Simulation summary

## Hg2GeSe4 (Aem2)
DFT-r2SCAN results
remark: doubtful: it includes the strain energy of another functional's geometry
energy per atom referenced to the I-4 atomic arrangement: 67.88 meV atom⁻¹

## orthorhombic AgCuIn2Se4 (Fmm2)
PBEsol+D3(BJ) results
remark: doubtful: it includes the strain energy of another functional's geometry
energy per atom referenced to the I-4 atomic arrangement: 0.580 meV atom⁻¹

## ZnGa2Te4 (Ama2)
PBE+D3 results
energy per atom referenced to the I-4 atomic arrangement: 19.20 meV atom⁻¹

## In2GaAlN4 (Aem2)
DFT-r2SCAN results
energy per atom referenced to the I-4 atomic arrangement: 9.236 meV atom⁻¹

## orthorhombic Ag2GaAlS4 (Ama2)
DFT-PBE results
energy per atom referenced to the I-4 atomic arrangement: 92.27 meV atom⁻¹

## HgGa2S4 (Ama2)
DFT-HSE06 results
remark: doubtful: it includes the strain energy of another functional's geometry
energy per atom referenced to the I-4 atomic arrangement: 53.59 meV atom⁻¹

## ScInAl2N4 (I-42m)
DFT-PBE results
energy per atom referenced to the I-4 atomic arrangement: 32.48 meV atom⁻¹

## tetragonal Au2ZnSnSe4 (I-42m)
DFT-r2SCAN results
remark: doubtful: it includes the strain energy of another functional's geometry
energy per atom referenced to the I-4 atomic arrangement: 17.61 meV atom⁻¹